DFT results

NbSe [P4/nmm]; LAK; DOS near EF (about ±0.2 eV) 0.787 states/eV per atom